Simulation summary

We ran HSE06 on an As_In center in chalcopyrite In₀.₅Ga₀.₅As and found that its transition level ε(+2/+1) measured from the VBM is 0.30 eV, its transition level ε(+2/+1) measured down from the CBM is 0.56 eV, its transition level ε(+1/0) measured from the VBM is 0.66 eV and its transition level ε(+1/0) measured down from the CBM is 0.20 eV.
When Bi vacancy in Ba4Bi2O in I4mm (site 2a at 0 0 0.53) is calculated with r2SCAN+rVV10 with HSE06 band edges, the transition level ε(+2/+1) measured from the VBM is 0.70 eV, the transition level ε(+2/+1) measured down from the CBM is 0.37 eV and the transition level ε(+1/0) measured from the VBM is 1.06 eV.
When Al on Mg's site in Cu2MgSiTe3S in Cm is calculated with DD-RSH-CAM, the transition level ε(+1/0) measured from the VBM is 1.56 eV, the transition level ε(+1/0) measured down from the CBM is 0.41 eV, the transition level ε(0/-1) measured from the VBM is 1.82 eV and the transition level ε(0/-1) measured down from the CBM is 0.15 eV.
When a Geᵢ center in Ga₂GeTe in I4̄2d is calculated with HSE06, the transition level ε(+2/0) measured from the VBM is 0.60 eV, the transition level ε(+2/0) measured down from the CBM is 0.53 eV, the transition level ε(0/-2) measured from the VBM is 0.93 eV and the transition level ε(0/-2) measured down from the CBM is 0.20 eV.
We ran HSE06 on a Bᵢ center in BeNa₂B₂O₅ in C2/c (remark: further charges may be stable) and found that its transition level ε(+3/+1) measured from the VBM is 3.36 eV, its transition level ε(+3/+1) measured down from the CBM is 3.40 eV, its transition level ε(+1/0) measured from the VBM is 4.71 eV, its transition level ε(+1/0) measured down from the CBM is 2.05 eV, its transition level ε(0/-1) measured from the VBM is 4.94 eV and its transition level ε(0/-1) measured down from the CBM is 1.82 eV.
We ran HSE06 on a F_Se center in 3R-MoSeS in R3m and found that its transition level ε(+1/0) measured from the VBM is 0.56 eV, its transition level ε(+1/0) measured down from the CBM is 0.82 eV, its transition level ε(0/-1) measured from the VBM is 1.23 eV and its transition level ε(0/-1) measured down from the CBM is 0.14 eV.
We ran HSE06 on a F_Se center in CoPSe in Pbca (remark: further charges may be stable) and found that its transition level ε(+1/0) measured from the VBM is 0.38 eV and its transition level ε(+1/0) measured down from the CBM is 1.09 eV.
We ran r2SCAN with HSE06 band edges on an Alᵢ center in orthorhombic Mo₃Al₂O₁₂ and found that its transition level ε(+2/+1) measured from the VBM is 3.59 eV, its transition level ε(+2/+1) measured down from the CBM is 1.69 eV, its transition level ε(+1/0) measured from the VBM is 4.08 eV and its transition level ε(+1/0) measured down from the CBM is 1.20 eV.
We ran r2SCAN with HSE06 band edges on V on Cu's site in BaSrCu2Se2F2 in P4mm and found that its transition level ε(-1/-2) measured from the VBM is 2.48 eV and its transition level ε(-1/-2) measured down from the CBM is 0.04 eV.
We ran HSE06 on a N_Sn center in inverse perovskite SnCa₃O (remark: further charges may be stable) and found that its transition level ε(+1/0) measured from the VBM is 0.32 eV and its transition level ε(+1/0) measured down from the CBM is 0.05 eV.
When a Fe_Mg center in ordered Mg₀.₅Cd₀.₅O in Cm (site 2a at 0.26 0 0.76) is calculated with r2SCAN with HSE06 band edges (remark: further charges may be stable; Its formation energy is below zero at every Fermi level, so either the crystal takes up this defect in bulk, or a competing phase that would limit it isn't listed), the transition level ε(+2/+1) measured from the VBM is 0.11 eV.
When a Clᵢ center in InP is calculated with HSE06, the transition level ε(+1/-1) measured from the VBM is 1.14 eV and the transition level ε(+1/-1) measured down from the CBM is 0.28 eV.
When interstitial B in LiBO2 in I-42d is calculated with HSE06 (remark: further charges may be stable), the transition level ε(+3/+1) measured from the VBM is 3.52 eV, the transition level ε(+3/+1) measured down from the CBM is 5.69 eV, the transition level ε(+1/-1) measured from the VBM is 5.64 eV, the transition level ε(+1/-1) measured down from the CBM is 3.57 eV, the transition level ε(-1/-2) measured from the VBM is 7.36 eV and the transition level ε(-1/-2) measured down from the CBM is 1.86 eV.
When a Zn_Sr center in Zn₂SrAs₂ in P3̄m1 is calculated with HSE06, the transition level ε(0/-1) measured from the VBM is 0.96 eV, the transition level ε(0/-1) measured down from the CBM is 0.18 eV, the transition level ε(-1/-2) measured from the VBM is 1.04 eV and the transition level ε(-1/-2) measured down from the CBM is 0.11 eV.
When vanadium substituting for Al in SnAl₄O₇ in Pmn2₁ (site 4b at 0.24 0.67 0.01) is calculated with r2SCAN with HSE06 band edges, the transition level ε(-1/-2) measured from the VBM is 4.48 eV and the transition level ε(-1/-2) measured down from the CBM is 0.19 eV.
When a v_La center in Al₂La₄O₉ in P2₁/c (site 4e at 0.17 0.63 0.57) is calculated with r2SCAN with HSE06 band edges (remark: further charges may be stable), the transition level ε(+3/+2) measured from the VBM is 0.47 eV and the transition level ε(+3/+2) measured down from the CBM is 5.24 eV.
When a W_Zn center in WZn₂O₄ in C2/c is calculated with r2SCAN with HSE06 band edges, the transition level ε(+3/+2) measured from the VBM is 0.13 eV, the transition level ε(+2/+1) measured from the VBM is 0.58 eV and the transition level ε(+1/0) measured from the VBM is 0.66 eV.
We ran HSE06 on interstitial Sr in Sr2(NO3)(OH)3 in P-62m (remark: further charges may be stable) and found that its transition level ε(+1/0) measured from the VBM is 2.98 eV and its transition level ε(+1/0) measured down from the CBM is 1.76 eV.
We ran HSE06 on a Hᵢ center in CuLaSe₂ in P2₁/c and found that its transition level ε(+1/-1) measured from the VBM is 0.75 eV and its transition level ε(+1/-1) measured down from the CBM is 0.97 eV.
When the v_O-N_O complex in α-quartz SiO₂ in P3₂21 is calculated with r2SCAN (remark: N_O–v_O(+2) is lower with its parts further apart; a lower state of N_O–v_O(+2) may be missing; N_O–v_O(+2) may not be converged; N_O–v_O(+1) is lower with its parts further apart), the transition level ε(+2/+1) measured from the VBM is 0.44 eV.
We ran HSE06 on a v_Ga center in ordered Ga₀.₈₇₅Al₀.₁₂₅P in F4̄3m (site 4a at 0 0 0) and found that its transition level ε(+3/+1) measured from the VBM is 0.63 eV and its transition level ε(+3/+1) measured down from the CBM is 1.64 eV.
When a Taᵢ center in PdTa₂S₆ in C2/m is calculated with HSE06, the transition level ε(+3/+2) measured from the VBM is 0.15 eV and the transition level ε(+3/+2) measured down from the CBM is 0.16 eV.
We ran HSE06 on Mo vacancy in Mo2Se3S in P3m1 (site 1b at 1/3 2/3 0.49) and found that its transition level ε(+1/0) measured from the VBM is 0.16 eV.
When a Hᵢ center in AuCa₂Sb in Fm3̄m is calculated with HSE06, the transition level ε(+1/-1) measured from the VBM is 0.16 eV and the transition level ε(+1/-1) measured down from the CBM is 0.20 eV.